First-principles data

| Crystal | Symmetry | Case | Method | Result |
|---|---|---|---|---|
| CuIn$_{2}$GeO$_{6}$ | P$\bar{6}$m2 | -2.4% (0001) biaxial strain | PBEsol | volume per atom 11.5 Å³ per atom |
| BiTaSe$_{4}$ | Cmmm | - | AM05 | theoretical band-gap energy 0.00 eV |
| AgInAsCl | I2$_{1}$2$_{1}$2$_{1}$ | - | LDA | volume per atom 25.7 Å³ per atom |
| TaNbO$_{5}$ | Pmn2$_{1}$ | (001) biaxial strain, ε$_{∥}$ = +3%, ε$_{⊥}$ = 0 | PBEsol | strain energy per atom 26.80 meV atom⁻¹; average in-plane normal stress (+ tensile, − compressive) 9.627 GPa |